{"formula": "Ga2O3", "sg": "R-3c, #167", "case": "lattice fixed to that of Sc2O3", "xc": "DFT (PBE)", "average nearest-neighbor distance [angstrom]": 2.071, "average of the 6 shortest interatomic distances from the Ga site [angstrom]": 2.149}
{"formula": "Ru2PbSrO6", "sg": "I-42m, #121", "case": "+1% biaxial (001) strain at constant perpendicular cell length", "xc": "DFT (PBE)", "average nearest-neighbor distance [angstrom]": 2.133, "distance from strontium to the closest atom in its first coordination shell [angstrom]": 2.591, "maximum first-shell bond length around strontium [angstrom]": 2.812}